First-principles data

compound  space group  system  functional  remark  result
La8P4S3  C2/m  -  r²SCAN  -  a 11.92 Å; cell length b 11.95 Å; c-axis lattice parameter 8.440 Å
PbZrO3  Imma  Sc substituting for Zr, 1 in 6  r²SCAN  -  a 5.839 Å; cell length b 8.180 Å; c-axis lattice parameter 5.866 Å; mean distance between the dopant and its 6 nearest neighbours 2.114 Å; relative change in volume per atom -1.004 %
FeMnSi2  Fm-3m, cubic  Sb on the Si site, 1 out of 16  GGA-PBEsol  -  a 5.547 Å; mean distance between the dopant and its 8 nearest neighbours 2.465 Å; relative change in volume per atom 2.836 %
Fe2B  I4/mcm, tetragonal  Ti on the Fe site, 1 out of 16  GGA-PBEsol  -  a 5.007 Å; c-axis lattice parameter 4.191 Å; mean distance between the dopant and its 15 nearest neighbours 2.500 Å; relative change in volume per atom 1.813 %
Ga3Co4Mn  Pmmm, orthorhombic  -  r²SCAN  doubtful  a 2.946 Å; cell length b 3.998 Å; c-axis lattice parameter 7.980 Å
Fe4OF7  Imm2  -  GGA-PBEsol  -  a 5.760 Å; cell length b 6.998 Å; c-axis lattice parameter 6.799 Å
BiSn5Y8  I-4, tetragonal  -  r²SCAN  -  a 9.315 Å; c-axis lattice parameter 9.304 Å
Al7Rh2Ru5  P2/m, monoclinic  Ag on the Ru site (site 2 of 3), 1 out of 10  r²SCAN  -  a 6.680 Å; cell length b 2.996 Å; c-axis lattice parameter 9.438 Å; mean distance between the dopant and its 8 nearest neighbours 2.686 Å; relative change in volume per atom 0.966 %
Al3MnLa  R-3m, rhombohedral  Co on the Mn site, 1 out of 7  r²SCAN  -  a 6.505 Å; c-axis lattice parameter 7.965 Å; mean distance between the dopant and its 6 nearest neighbours 2.281 Å; relative change in volume per atom -0.612 %
zinc-blende MgSe  -  Cr on the Mg site, Cr doping level: 3.7%  r²SCAN  -  a 5.944 Å; mean distance between the dopant and its 4 nearest neighbours 2.549 Å; relative change in volume per atom -0.144 %
Co2Y7Te2  Imm2, orthorhombic  Se on the Te site (8-fold site), 1 out of 6  r²SCAN  -  a 3.858 Å; cell length b 15.59 Å; c-axis lattice parameter 9.514 Å; mean distance between the dopant and its 8 nearest neighbours 3.118 Å; relative change in volume per atom -1.173 %
Al5Mn2Sc  I4/mmm, tetragonal  -  r²SCAN  -  a 3.983 Å; c-axis lattice parameter 15.62 Å
Be3ZnTe4  P-43m  As substituting for Te, 1 in 32  r²SCAN  -  a 5.758 Å; mean distance between the dopant and its 4 nearest neighbours 2.277 Å; relative change in volume per atom -0.916 %
W7Mo  R-3m  Ta substituting for Mo, 1 in 4  r²SCAN  -  a 8.973 Å; c-axis lattice parameter 10.99 Å; mean distance between the dopant and its 8 nearest neighbours 2.766 Å; relative change in volume per atom 0.386 %
baddeleyite (ZrO2)  -  Ru on the Zr site, Ru doping level: 25%  HSE06  -  a 5.115 Å; cell length b 5.075 Å; c-axis lattice parameter 5.339 Å; mean distance between the dopant and its 7 nearest neighbours 2.150 Å; relative change in volume per atom -2.171 %
Ag2Bi2O2SSe  P4mm  Pb substituting for Bi (site 2 of 2), 1 in 8  r²SCAN+D3(BJ)  -  a 3.961 Å; c-axis lattice parameter 9.326 Å; mean distance between the dopant and its 4 nearest neighbours 2.522 Å; relative change in volume per atom 1.047 %
orthorhombic SiSe2  -  vanadium on the Si site, 1 out of 12  r²SCAN+D3(BJ)  -  a 5.805 Å; cell length b 9.933 Å; c-axis lattice parameter 5.824 Å; mean distance between the dopant and its 4 nearest neighbours 2.339 Å; relative change in volume per atom -0.179 %
ZrSrPI  R3m, rhombohedral  Ca on the Sr site, 1 out of 7  r²SCAN  -  a 4.090 Å; c-axis lattice parameter 22.67 Å; mean distance between the dopant and its 3 nearest neighbours 2.802 Å; relative change in volume per atom -0.901 %
ScGaAl  P-6m2  -  r²SCAN  -  a 4.352 Å; c-axis lattice parameter 3.240 Å
Sc2Pd2Pb  P4/mbm  -  r²SCAN  -  a 7.657 Å; c-axis lattice parameter 3.320 Å
HgSnS2  R-3m, rhombohedral  -  r²SCAN  -  a 3.659 Å; c-axis lattice parameter 27.39 Å; ρ 6.016 g cm⁻³; ⟨d_NN⟩ 2.846 Å; shortest interatomic distance d_min 2.575 Å
La2VPt3Si4  P-4m2  Zn substituting for Si (site 2 of 3), 1 in 16  r²SCAN  -  a 4.265 Å; c-axis lattice parameter 10.16 Å; mean distance between the dopant and its 4 nearest neighbours 2.546 Å; relative change in volume per atom 0.278 %
Tl2TiFCl4  P4/mmm  -  r²SCAN  -  a 7.487 Å; c-axis lattice parameter 3.943 Å
AuPd2Fe  P4/mmm, tetragonal  -  GGA-PBEsol  -  a 2.767 Å; c-axis lattice parameter 7.581 Å